compound & space group & case & experimental value & functional & remark & result \\
\hline
low-density amorphous InGaZnO$_{4}$ (5.53 g/cm³) & - & In atom (bonded to 6 O at 2.08 to 2.35 Å), defect-free quenched configuration #3 & - & HSE06 on r2SCAN geometries & such values missed their lab check, which had only other elements; a learned potential made the glass; the sign means little, as η is near 1 & quadrupole coupling C_Q of ¹¹⁵In -136 MHz \\
aqueous cleavage of the Si-O bond of SiF2-O in the ring SiF2O(SiH2O)2 (a cluster model of strained SiO2) by F⁻ & - & extra explicit waters: 3, etchant: 1 M, mechanism: associative & - & LC-ωPBE-D3(BJ)/SMD//B3LYP-D4 & this method missed its lab check; in ωB97M-V/SMD it lies below a neighboring minimum, so is no barrier from that side & Gibbs energy of the first transition state relative to the separated reactants (Si-F forms, 25 °C) 14.7 kJ/mol \\
interstitial B at the Σ7 (321)[-111] symmetric tilt grain boundary in CsCl-type RuAl & - & GB solute coverage = 3.0 atoms nm⁻² & - & LAK + Landauer transport & the same calculation in r2SCAN missed its lab check on pure metals' clean boundaries; the solute changed the boundary's structure; may not be converged & specific resistance added to the clean boundary's 0.19 fΩ m²; specific resistance 1.37 fΩ m²; mean electron reflection probability 65.2 %; Landauer conductance per area 0.4746 ×10¹⁵ S/m² \\
In$_{9}$Ni$_{4}$Y$_{11}$ & #65 & DFT-r2SCAN optimised structure, c$_{0}$ < a$_{0}$ < b$_{0}$ & - & PBEsol & - & mean Fermi velocity 3.48 ×10⁵ m/s \\
ionizing collision of an electron with a free SbH$_{2}$Cl molecule producing SbHCl + H⁺ + 2e & - & - & - & ωB97M-V//ωB97X-D3(BJ) & not checked against measurements & thermochemical threshold energy at 0 K 16.12 eV \\
bare Pt(111) & - & one impact of a neutral 6.8 eV Xe atom, incident at 30° from the normal, on a line that passes 1.75 Å from Pt at the top and 1.50 Å from Pt at the top, slab at 0 K, depths below the host's highest atom, negative above it & - & r2SCAN molecular dynamics & one trajectory, not a mean & gain in potential energy (at 113.5 fs) 2.48 eV; gain in potential energy (at 149.5 fs) 2.51 eV; gain in potential energy (at 209.5 fs) 2.39 eV; gain in potential energy (at 269.5 fs) 2.49 eV; gain in potential energy (at 299.5 fs) 2.03 eV; gain in potential energy (at 359.5 fs) 1.12 eV \\
LaNiSn2 & Cmcm & r2SCAN structure, axes a < c < b & - & LAK + Boltzmann transport with a constant relaxation time & the same calculation in r2SCAN missed its lab check on Hall coefficients for a constant mean free path & ordinary weak-field Hall coefficient at 295 K (negative if electron-like) (field along a) 7.68 ×10⁻¹⁰ m³/C; ordinary weak-field Hall coefficient at 295 K (negative if electron-like) (field along b) 0.666 ×10⁻¹⁰ m³/C; ordinary weak-field Hall coefficient at 295 K (negative if electron-like) (field along c) 2.18 ×10⁻¹⁰ m³/C; ordinary weak-field Hall coefficient at 295 K (negative if electron-like) (averaged over directions) 3.51 ×10⁻¹⁰ m³/C \\
β-Si3N4(0001) with 6.0 OH and 6.0 NH per nm² & - & etch step (*N)2(*NH)SiF + H2O(g) → (*N)(*NH)SiF(OH) + *NH (H2O breaking the Si-N back bond (to *N)), 1.50 nm² cell & - & HSE06-D3(BJ)//r2SCAN+rVV10 with a ωB97M-V cluster correction & not checked against measurements; the surface is metastable, as it has a lower form & adsorption energy before reaction (negative if bound) -0.52 eV; reaction energy (from the separated reactants to the product) 0.44 eV \\
polar orthorhombic (Pca21) Hf0.5Zr0.5O2 with Gd on 6.25% of the cation sites and compensating vacancies on 1.56% of the O sites & - & (111) film at +3% biaxial strain, one quasi-random Hf15Zr15Gd2O63 cell, single domain, axis 1 the long one and 3 along the polarization as counted from fluorite & - & PBEsol & not checked against measurements & piezoelectric constant d33,f of a clamped film (along its normal) 2.16 pm/V \\
freestanding (210)-oriented antipolar Pbca Hf$_{0.5}$Zr$_{0.5}$O$_{2}$ thin film with a thickness of 3 cation layers & - & Miller indices referred to a 10.0 × 5.2 × 5.1 Å cell, alternating Hf and Zr planes, clean surface & - & r2SCAN+rVV10 & not checked against measurements; it may have no barrier to the lower form; only metastable; the k-mesh can miss a band edge & ionisation energy (mean of both faces) 5.24 eV; electron affinity (mean of both faces) 1.87 eV; computed band gap (counting any surface states) 3.37 eV \\
cubic strontium titanate & #221 & Mg$_{Ti}$ center & - & r2SCAN with HSE06 band edges & a further charge may be stable & highest stable charge 0.00 e; lowest stable charge -2 e \\
gas-phase dissociative ionization e⁻ + SiMe3(SMe) → SiMe2(SMe) + CH3⁺ + 2 e⁻ & - & - & - & PBE0-D3(BJ)//ωB97X-D3(BJ) & not checked against measurements & thermochemical threshold energy at 0 K 13.69 eV \\
amorphous-phase SiO$_{2}$ & - & reaction Si-O + H2O → Si-OH + H-O of one molecule with one Si-O bond, one site chosen for a low-lying TS, d(Si–O) = 1.61 Å, ∠Si–O–Si = 132°, 4 O on the attacked Si, 2 Si on the leaving O & - & PBE0-D3(BJ) on r2SCAN+rVV10 geometries & barely checked against measurements; a learned potential made the glass; probably about 0.2 eV too low, to judge by coupled cluster on molecules; a higher saddle may lie on the way & transition-state energy (relative to the free gas and the empty glass) 0.49 eV; activation barrier (from the molecule's lowest state beside the bond) 0.83 eV \\
[Zr(OH)$_{2}$(H$_{2}$O)$_{6}$]^2+ + NH$_{3}$ <=> [Zr(NH$_{3}$)(OH)$_{2}$(H$_{2}$O)$_{5}$]^2+ + H$_{2}$O (aqueous) & - & - & - & r2SCAN-D4/SMD//B3LYP-D4 with 12 explicit outer waters & not checked against measurements, and ωB97M-V/SMD's mean absolute error on binding constants is 1.8 log units & log10 of the equilibrium constant at 25 °C -0.4 \\
SiGe (F-43m) at a substitutional Al doping level of 2.2×10²⁰ cm⁻³ (Si-site dopant fraction x = 0.926%) & - & ordered alloy, periodic dopants in charge state q = 0, undoped lattice parameters from r2SCAN, w/o SOC & - & r²SCAN & the same calculation in HSE06 missed its lab check & computed change in the band gap on doping (between the host-like band edges) -0.021 eV \\
Mn in place of one Ta atom in the top plane of the Ta(110) surface & - & - & - & r2SCAN+rVV10 on rescaled rev-vdW-DF2 geometries & the same calculation in rev-vdW-DF2 missed its lab check on pure metals; a lower magnetic state may have been missed; reference state: a lower magnetic state may have been missed & segregation energy (from the like site 4.6 Å deep, negative if this site is favored) 0.20 eV \\
bare Ir(111) & - & C atom (bonded to 3 H and C) of intact adsorbed Pt(MeCp)Me3, coverage 0.98 per nm² & - & r2SCAN ΔSCF on r2SCAN+rVV10 geometries & not checked against measurements & core-level C 1s binding-energy shift (relative to C bonded to 3 H and C in gaseous Pt(MeCp)Me3, after adding the adsorbate-free surface's work function) -0.58 eV; initial-state part of the C 1s shift (relative to C bonded to 3 H and C in gaseous Pt(MeCp)Me3, after adding the adsorbate-free surface's work function) 1.44 eV; final-state (screening) part of the C 1s shift (relative to C bonded to 3 H and C in gaseous Pt(MeCp)Me3, after adding the adsorbate-free surface's work function) -2.02 eV \\
zinc-blende InP & F-43m & interstitial In, charge +1, atom: P with 5 In at 2.57 to 2.70 Å, 2.7 Å from the defect & - & PBEsol ΔSCF on r2SCAN geometries & such values missed their lab check, which had only other elements; one k-point can split like atoms by about 0.3 eV & core-level P 2p binding-energy shift (relative to the perfect crystal) 0.27 eV \\
non-crystalline In–Ga–Zn oxide with [In]:[Ga]:[Zn] = 4:2:3 & - & O atom (bonded to 2 In and 1 Ga; 3.27 Å from the defect) at an O vacancy holding two H (charge +2; as one H on metal and a hydroxyl; the missing O was bonded to 3 In; nearest metals In at 2.1 Å, In at 2.5 Å, Zn at 2.8 Å, In at 2.9 Å and Zn at 3.4 Å) & - & HSE06 on r2SCAN geometries & such values missed their lab check; a learned potential made the glass & quadrupole coupling C_Q of ¹⁷O 5.51 MHz \\
bare Ru(0001) & - & HfCl4 adsorbed, 1.01 nm² cell, gas at 10 Pa & - & transition-state theory on optB88-vdW//r2SCAN+rVV10 & not checked against measurements & log10 of the equilibrium fractional coverage by the intact molecule, ignoring reactions (250 °C) 0.0 \\
diamond cubic silicon & - & Pd$_{Si}$ center, overall spin moment 0 μB when the defect charge is 0, 1 μB when it is -1 & Si (Fd-3m): defect level above the valence band 0.34 eV (for Pd, acceptor), defect level below the conduction band 0.22 eV (single crystal, for Pd, acceptor, substitutional) & HSE06 & the spin is unsure & transition level above valence band (0/-1) 0.88 eV; transition level below conduction band (0/-1) 0.26 eV \\
monoclinic hafnium oxide & #14 & O$_{i}$–O$_{i}$ pair, charge +2, atom: Hf with 8 O at 2.05 to 2.29 Å, 2.3 Å from the defect & - & r²SCAN & - & Bader charge of Hf (ground state) 2.63 e; change in the Bader charge of Hf (from the perfect crystal) -0.02 e \\
ZnZr$_{2}$ & #139 & - & - & optB88-vdW//rev-vdW-DF2 & not checked against measurements; has imaginary modes & formation energy -0.19 eV per atom \\
non-crystalline In–Ga–Zn oxide with [In]:[Ga]:[Zn] = 2:1:2 & - & O atom (bonded to 3 In and 1 Ga; 3.74 Å from the defect) at an O vacancy (charge +2; the missing O was bonded to 2 In and 1 Zn; nearest metals In at 2.3 Å, In at 2.4 Å, Zn at 2.8 Å, In at 2.8 Å and In at 3.1 Å) & - & r²SCAN & such values missed their lab check; a learned potential made the glass & quadrupole coupling C_Q of ¹⁷O -2.37 MHz; field-gradient asymmetry η 0.28 \\